Computed values

Formula, Space group, System, Functional, Remark, Result
2H-AlN, -, "nearest-neighbor Mg_Al–Ge_Al pair, in its lowest form at each charge", r2SCAN meta-GGA, not checked against measurements, "relaxation volume in charge state 0 5.1 Å3; dE_f/dε for biaxial strain in the (001) plane, tension positive, q = 0 -106 meV/%; lowest slope of formation energy vs. tensile strain among defect orientations, uniaxial stress along [100], charge 0 -42 meV/%; dE_f/dε for uniaxial stress ∥ [100] (ε > 0 in tension, q = 0, max. over orientations) -36 meV/%"
amorphous oxide with a metal composition of In:Ga:Zn = 2:3:1, -, "O atom (neighbours Ga at 1.87 Å (which has 6 O), In at 2.08 Å (6 O), In at 2.12 Å (5 O); 3.84 Å from the defect) at an O vacancy (charge +2; the missing O was bonded to 2 In and 2 Zn; nearest metals In at 1.8 Å, Zn at 2.0 Å, Zn at 2.3 Å, In at 3.0 Å and Ga at 3.3 Å)", HSE06 on r2SCAN geometries, such values missed their lab check; a learned potential made the glass, NQCC C_Q for ¹⁷O 4.85 MHz; EFG asymmetry parameter η 0.77
zinc-blende GaP, F-43m, "Cd on Ga's site next to Mg on Ga's site, charge -1, spin 1/2, about Cs symmetry, nucleus: P with 3 Ga at 2.33 to 2.35 Å and 1 Mg at 2.48 Å, 3.89 Å from the atom with the most spin", r2SCAN on HSE06 geometries, the isotropic part lacks core polarization, A_iso(³¹P) 56.4 MHz; ³¹P dipolar HFC A_dip (A∥ = A_iso + 2A_dip) 28.6 MHz
a single Re adatom on Al(111), -, -, transition-state theory on r2SCAN+rVV10, "this method missed its lab check on barriers; the adatom is metastable, as it's lower once it enters or rearranges the surface; functionals disagree on its spin; the prefactor is assumed, and may be tenfold off; only a scale, as the barrier is under 3 kT", exchange frequency per pathway with a surface atom at 250 °C 1.2e+12 s⁻¹; exchange frequency per pathway with a surface atom at 400 °C 2.5e+12 s⁻¹
aqueous [Sn(NH3)(H2O)4]²⁺, -, "roughly square pyramidal, singlet", B3LYP-D4/C-PCM with no outer waters, -, harmonic wavenumber of the highest-frequency mode 3824 1/cm
the reaction Ru(CH2CHCHCH2)(PhEt)* → Ru(cyclo[C(CHCH3)CHCHCHCHCH])(CH2CHCHCH2)* + H* on Ru(0001) precovered with 3.8 NH per nm², -, "1.59 nm² cell, PhEt: ethylbenzene", harmonic transition-state theory on rev-vdW-DF2, "this method missed its lab check on clean surfaces' barriers; a bond is so stretched that an adsorbate may be little more than its pieces; may be too fast, as any rise to the separated fragments isn't counted", log10 of the rate constant of the forward reaction in s⁻¹ at 200 °C 9.2; log10 of the rate constant of the forward reaction in s⁻¹ at 300 °C 9.7; log10 of the rate constant of the forward reaction in s⁻¹ at 400 °C 10.0
bare Ta(110) substrate, -, "ordered monolayer of the thiol C12H10S (R-SH → RS* + ½ H2, R = biphenyl-4-yl), 5.21 molecules per nm², 2 per cell", rev-vdW-DF2, not checked against measurements, energy of reaction per attached molecule starting from the unfunctionalised substrate and the gas (negative if downhill) -3.11 eV; area-normalized reaction energy with respect to the uncoated substrate and the vapor (negative values favorable) -16.2 eV/nm²; substrate workfunction (WF) before SAM deposition 5.02 eV
baddeleyite (ZrO₂), -, "nearest-neighbor N_O–Hf_Zr pair, charge -1, on the O site with 4 Zr at 2.15 to 2.27 Å", r2SCAN meta-GGA, such values missed their lab check, "average change in oxygen 1s binding energy from its perfect-crystal value for 2 atoms 2.2 Å from the defect center (initial-state approximation) -0.21 eV; initial-state O 1s core-level binding energy shift relative to the pristine crystal for an atom 2.3 Å from the defect center -0.20 eV; initial-state O 1s core-level binding energy shift relative to the pristine crystal for an atom 2.4 Å from the defect center -0.21 eV; oxygen 1s initial-state core-level shift (CLS) in binding energy with respect to the pristine crystal, for the one atom with the lower value among 2 inequivalent types 3.0 Å from the center of the defect -0.29 eV; initial-state chemical shift of the oxygen 1s binding energy, referenced to the perfect lattice, for the atom with the higher value of 2 distinct kinds lying 3.0 Å from the centre of the defect -0.19 eV; oxygen 1s initial-state core-level shift (CLS) in binding energy with respect to the pristine crystal, for the one atom with the lower value among 2 inequivalent types 3.2 Å from the center of the defect -0.31 eV"
amorphous oxide with a metal composition of In:Ga:Zn = 1:3:6, -, "O atom (bonded to 1 In, 2 Ga and 1 Zn; 3.18 Å from the defect) at two interstitial H from a split H2 (charge 0; as one H on metal and a hydroxyl; the metals nearest to either H are Zn at 1.7 Å, Zn at 1.8 Å, Ga at 2.3 Å, Zn at 2.5 Å and In at 2.7 Å)", LAK on r2SCAN geometries, such values missed their lab check; a learned potential made the glass, NQCC C_Q for ¹⁷O -2.06 MHz
near-interface Ga vacancy in a pseudomorphic Al₀.₅Ga₀.₅N/GaN(0001) heterostructure, -, "1.0 Å into the GaN from interface 1, the Ga face, (0001), of GaN against Al0.5Ga0.5N, at a site bonded to 4 N", HSE06 hybrid DFT, one site in one model; this method missed its lab check, "defect transition level (-1/-2) above EV of Al₀.₅Ga₀.₅N 2.18 eV; trap depth below the Al₀.₅Ga₀.₅N conduction band edge, -1/-2 transition 1.97 eV; defect transition level (-2/-3) above EV of GaN 2.21 eV; trap depth below the GaN conduction band edge, -2/-3 transition 1.00 eV; defect transition level (-2/-3) above EV of Al₀.₅Ga₀.₅N 2.59 eV; trap depth below the Al₀.₅Ga₀.₅N conduction band edge, -2/-3 transition 1.56 eV"
Si-N bond-breaking reaction in wet etching of silicon nitride (modeled as a Si(NH₂)(OH)₂-NHSiH₃ cluster) by aqueous OH⁻ with N(CH₃)₄⁺, -, "3 further explicit waters, etchant at 1 mol/L, its parts already together, associative path", ωB97M-V/C-PCM//B3LYP-D4, this method missed its lab check, "Gibbs free energy of association of the separated reactants into the reactant complex at 25 °C -14.6 kJ/mol; Gibbs energy of activation for TS1 measured from the separated reactants (Si-O formation and H transfer, 25 °C) 33.9 kJ/mol; Gibbs energy change from the separated reactants to the first intermediate (adduct) at 25 °C 6.9 kJ/mol; free energy at 25 °C of the second activated complex (2 hydrogen transfers) relative to the sum of the individual reactant free energies 21.2 kJ/mol; G(INT2, adduct) − G(separated reactants) at 25 °C -12.8 kJ/mol; ΔG‡(TS3) relative to separated reactants (Si–N scission + 2 H transfers, 25 °C) 52.6 kJ/mol"
otherwise H-passivated (111) surface of Si, -, "band of the bend of SiH bonded to three Si (2 modes per cell) at the reacting site after the step SiH4(g) → SiH3* + H* (at two neighbouring top atoms (bare Si and bare Si)), 1.2 nm² cell", rev-vdW-DF2, not checked against measurements; the product may have lower forms, infrared band strength per cell for out-of-plane polarisation 0.0 km/mol
amorphous InGaZnO4 with 6.9 OH per nm², -, "band of the bend of OH bonded to Ga and In (one mode per cell) at the reacting site before the step O-H* + TiCl4 → O-TiCl3* + HCl, 1.2 nm² cell", DFT (PBEsol), "not checked against measurements; one small patch, and a learned potential made the glass", infrared band strength per cell for out-of-plane polarisation 6.8 km/mol
Cs adatom on a free-standing 1H-MoTe₂ monolayer containing a single top-layer Te vacancy, -, "where it lands from above, in a periodic sheet of 62 atoms", HSE06+rVV10 on r2SCAN+rVV10 geometries, -, energy of the highest occupied state referenced to the atom-side vacuum level -4.51 eV; energy of the lowest unoccupied state referenced to the atom-side vacuum level -3.30 eV
rhenium at the Σ3 (111)[11̄0] symmetric tilt grain boundary in fcc copper, -, one solute atom per 0.66 nm², RPBE, the same calculation in r2SCAN missed its lab check, solute segregation energy to the lowest-energy site from a substitutional site in bulk Cu (negative if bound) -0.01 eV
N(CH₃)₂ adsorbates on θ-CuAl₂(101) with Al/Cu termination, -, 1.41 nm² cell, rev-vdW-DF2, "the surface itself rearranges; may be far too high, as forms that rebuild the surface were set aside", φ (coverage 6.4 nm⁻²) 3.41 eV; mean atoms-in-molecules (Bader) net charge per adsorbate at 6.4 per square nanometre -0.77 e
amorphous In-Ga oxide (In:Ga = 1:5), -, "O atom (bonded to 3 Ga at 1.91 to 1.94 Å), defect-free, quenched sample 8", r2SCAN with semicore states, such values missed their lab check; a learned potential made the glass, NQCC C_Q for ¹⁷O 4.28 MHz
"initially bare Mo(100), after adsorbing 20.2 H per nm²", -, "reaction H(g) → H(surface), 0.79 nm² cell", r2SCAN+rVV10, this method missed its lab check; r2SCAN+rVV10's magnetism here may be an artefact, "coverage-averaged reaction energy, 0 → this coverage -3.03 eV"
substitutional fluorine impurity (F_O) in amorphous In-Ga-Zn-O of composition In:Ga:Zn = 2:1:2, -, "at an O site originally bonded to Zn at 2.01 Å, In at 2.08 Å, In at 2.19 Å, In at 2.24 Å", r2SCAN meta-GGA, a learned potential made the glass; not checked against measurements; one site in one model, "Fermi level, counted upwards from the conduction band minimum, at which the ion takes two electrons and parts into a neutral O vacancy and a distant ion (charge +1) 0.77 eV"
transition state of the gas-phase protolysis Sc(Me-amd)3 + CH3OH → Sc(Me-amd)2(CH3O) + HMe-amd, -, "singlet path; HMe-amd: N,N'-dimethylacetamidine, Me-amd: N,N'-dimethylacetamidinate", ωB97X-D3(BJ), -, forming H–N bond length 1.47 angstrom; MBO of the forming H–N bond 0.23
acetic acid adsorbed on clean Au(111), -, "coverage 0.86 per nm², intact", r2SCAN+rVV10, the real surface's reconstruction is left out, "E_def(surface) 0.01 eV; distortion energy of the adsorbate, E_dist,ads 0.03 eV; interaction energy of the strained adsorbate and surface in the distortion/interaction analysis -0.56 eV; nonlocal vdW term of the adsorption energy -0.25 eV"
bond cleavage in SiH₃N(CH₃)₂* giving SiH₂N(CH₃)₂* + H* on Si-terminated C54-TiSi₂(111) after preadsorption of 10.3 Cl atoms nm⁻², -, 1.36 nm² cell, optB88-vdW//rev-vdW-DF2, "the same calculation in rev-vdW-DF2 missed its lab check on clean surfaces' barriers; the layer has a lower arrangement that the search missed; the surface itself rearranges; counts from the reactant's rearranged layer; the top may be too high, as its layer is in a higher form than the reactant's; may include a further rebuilding of the surface", transition-state energy referenced to the vapour-phase reactant 1.09 eV
rutile TiO₂, -, "Ir_Ti, charge +1, spin 1, about D2h symmetry, nucleus: O with 3 Ti at 1.94 to 1.97 Å, 4.08 Å from the atom with the most spin, mean of 8 alike", DD-PBE0 on HSE06 geometries, -, ¹⁷O A_iso -0.39 MHz; anisotropic part b of the ¹⁷O hyperfine interaction (A∥ = a_iso + 2b) -0.48 MHz; ¹⁷O quadrupole coupling constant 1.44 MHz; Voronoi spin population of the atom 0.005 electrons
a shorted capacitor of wurtzite Al0.67Sc0.33N (0001) between W(110) electrodes, -, "8 cation planes thick, ordered alloy with zigzag chains of the rarer cation, bcc W strained to fit the film, abrupt single-domain model, with 1/3 N removed for each outermost cation at its top interface, polarized away from the top interface", LDA on r2SCAN+rVV10 geometries, not checked against measurements, "through-thickness electric field in the film (positive along P, negative against it) 2.6 MV/cm"